Calculated properties

Bi<sub>3</sub>Ag<sub>4</sub>Ba<sub>2</sub>Sb [P-4m2], neutral vacant silver site (site 3 of 3), 30-atom host supercell by DFT (r2SCAN) → density of electronic states g(E) within roughly 0.4 eV on either side of the Fermi level 0.392 states/eV per atom
Ni<sub>3</sub>Pd<sub>5</sub> [P4/mmm] by optB88-vdW → density of electronic states g(E) within roughly 0.4 eV on either side of the Fermi level 1.484 states/eV per atom, spin polarisation of the electronic states near the Fermi level -50.80 %, largest atomic spin magnetic moment 0.857 μB
TaHf<sub>3</sub>O [R-3m] by AM05 → density of electronic states g(E) within roughly 0.4 eV on either side of the Fermi level 0.644 states/eV per atom
La4Au2Ag3 [P-3m1], neutral Au-on-La antisite (7-fold site), 36-atom cell by DFT (r2SCAN) → density of electronic states g(E) within roughly 0.4 eV on either side of the Fermi level 0.706 states/eV per atom
Zr6CoAs2 [P31m], neutral Zr interstitial, 27-atom cell by DFT (PBEsol) → density of electronic states g(E) within roughly 0.4 eV on either side of the Fermi level 0.862 states/eV per atom
Y<sub>3</sub>Mg<sub>8</sub>Ca [P3m1] by r²SCAN+rVV10 → density of electronic states g(E) within roughly 0.4 eV on either side of the Fermi level 0.858 states/eV per atom
Ti6VRh5 [C2/m], Cu substituting for Rh (next to 4 Rh, 8 Ti and 2 V), 1 in 15 by r²SCAN+rVV10 → density of electronic states g(E) within roughly 0.4 eV on either side of the Fermi level 0.785 states/eV per atom
Pd<sub>9</sub>ZrCa<sub>2</sub> [P4/mmm] by WC → density of electronic states g(E) within roughly 0.4 eV on either side of the Fermi level 0.654 states/eV per atom
Ag<sub>7</sub>Pt [Fm-3m], neutral interstitial nitrogen, 32-atom host supercell by optB88-vdW → density of electronic states g(E) within roughly 0.4 eV on either side of the Fermi level 0.281 states/eV per atom
Ag<sub>2</sub>Pd<sub>5</sub>Nb [I4/mmm], platinum on the palladium site (next to 4 Ag, 2 Nb and 6 Pd), 1 out of 20 by HSEsol → density of electronic states g(E) within roughly 0.4 eV on either side of the Fermi level 0.336 states/eV per atom
In<sub>4</sub>Co<sub>2</sub>Sc<sub>3</sub> [P-6], iron on the cobalt site (6-fold site), 1 out of 6 by r²SCAN+rVV10 → density of electronic states g(E) within roughly 0.4 eV on either side of the Fermi level 0.558 states/eV per atom, spin polarisation of the electronic states near the Fermi level -26.65 %, net spin magnetic moment per cell 4.091 μB, largest atomic spin magnetic moment 2.644 μB
Sr3Ti2RuO9 [Cmmm] by r²SCAN+D3(BJ)-ATM → density of electronic states g(E) within roughly 0.4 eV on either side of the Fermi level 0.119 states/eV per atom, spin polarisation of the electronic states near the Fermi level -80.42 %, largest atomic spin magnetic moment 1.239 μB